When a (001) slab of MnMg₂B₆ (C2/m, No. 12) (18.4 Å film) is calculated with GGA-PBEsol, the specific surface energy is 1.96 J/m². We ran GGA-PBE on a (001) slab of C54 TiSi₂ (Fddd, No. 70) (17.0 Å film) (remark: doubtful: it includes the strain energy of another functional's geometry) and found that its specific surface energy is 1.87 J/m². We ran GGA-PBEsol on a (10-10) slab of wurtzite InN (P6₃mc, No. 186) (12.2 Å film) and found that its specific surface energy is 1.36 J/m². We ran GGA-PBE on a (100) slab of GaMnNi₂ (I4/mmm, No. 139) (3.8 Å film) and found that its specific surface energy is 1.67 J/m². When a (11-20) slab of NaSbSSe (R3m, No. 160) (8.1 Å film) is calculated with GGA-PBE, the specific surface energy is 0.19 J/m². We ran CHGNet 0.3.0 (machine-learned potential) on a (001) slab of TiO₂ (Pnma, No. 62) (9.0 Å film) and found that its specific surface energy is 0.69 J/m². Measurements on TiO2 (rutile, P42/mnm) find a mean surface energy of 2.2 J/m² (surface enthalpy). When a (110) slab of rock-salt AgCl (9.6 Å film) is calculated with PBE+D3 (remark: doubtful: it includes the strain energy of another functional's geometry), the specific surface energy is 0.54 J/m². When the (110) surface of cubic K3Sb (Fm-3m) (14.5 Å film) is calculated with LDA, the specific surface energy is 0.34 J/m².